First-principles data

- a single Cl adatom on bare TaC(100): r²SCAN+rVV10 closest Ta separation at the energetically most favourable adsorption site 2.40 Å, height above the topmost atom of the clean surface at the most stable adsorption site 2.45 Å, QTAIM (Bader) charge at the minimum-energy site -0.66 e, Hirshfeld spin moment (absolute value) of the adsorbed atom at its global-minimum adsorption site 0.00 μ_B
- single W adatom on Ta(110) with Sb in a quarter of its top layer: r²SCAN+rVV10 (remark: the adatom is metastable, as it's lower once it enters or rearranges the surface; the adatom is partly embedded, or the surface buckles under it; the added element's arrangement is assumed) closest Ta separation at the energetically most favourable adsorption site 2.46 Å, height above the topmost atom of the clean surface at the most stable adsorption site 1.14 Å, QTAIM (Bader) charge at the minimum-energy site -0.52 e, Hirshfeld spin moment (absolute value) of the adsorbed atom at its global-minimum adsorption site 0.00 μ_B